DFT (r2SCAN) gives LaScSiZr (space group Amm2) (superlattice, 1/1 stacking) a formation energy from the elements of -0.46 eV atom⁻¹.
MACE-MPA-0 (machine-learned potential) predicts that AuCu2GaS2Se2 (space group Fmm2) (superlattice, 1/1 stacking) has a Debye temperature from elastic wave velocities of 193.4 K.
PET-OMAD-S (machine-learned potential) gives fluorite-type Al2Cu a formation energy from the elements of -0.18 eV atom⁻¹. When Al2Cu (I4/mcm) is measured, the formation enthalpy is -9.75 kcal/mol, or -0.141 eV/atom (298 K).
N12 gives Y2Si3Ge3 (space group Amm2) (1 + 1 superlattice) a density of states N(E) averaged over approximately EF ± 0.4 eV of 0.323 states/eV per atom.
DFT (PBEsol) gives Mo3Ta (space group Fm-3m) a formation energy from the elements of -0.12 eV atom⁻¹.
WC predicts that GeIr2Sn (space group Pmma) (superlattice, 1/1 stacking) has a computed band gap of 0.00 eV.
DFT (r2SCAN) predicts that Al2Cu4NbTi (space group P4/mmm) (superlattice, 2/2 stacking) has a formation energy from the elements of -0.19 eV atom⁻¹.
MACE-MPA-0 (machine-learned potential) gives BaCu2In2Mg4Sr (space group P4mm) (superlattice, 1/1 stacking) a VRH shear modulus G of 14.09 GPa, a Young's modulus (Voigt–Reuss–Hill average) of 37.02 GPa, a polycrystalline Poisson's ratio ν (Hill average) of 0.314, a longitudinal wave velocity of the polycrystalline aggregate of 3.491 km/s, a vt (polycrystal) of 1.820 km/s and a Debye temperature from elastic wave velocities of 203.3 K.
MACE-MPA-0 (machine-learned potential) predicts that LaGaTe2 (space group Pmn21) has a volume of 30.0 Å^3/atom.
DFT-LDA gives Fe3Mn (space group P4/mmm) (remark: doubtful: it includes the strain energy of another functional's geometry) a formation energy from the elements of 0.07 eV atom⁻¹.
DFT-LDA predicts that Bi2O8SbV (space group P2/c) (superlattice, 2/2 stacking) (remark: doubtful: it includes the strain energy of another functional's geometry) has a formation energy from the elements of -1.96 eV atom⁻¹.
hybrid DFT (HSE06) gives RhSbTa6 (space group Pm-3) (superlattice, 1/1 stacking) (remark: doubtful: it includes the strain energy of another functional's geometry) a formation energy from the elements of -0.23 eV atom⁻¹.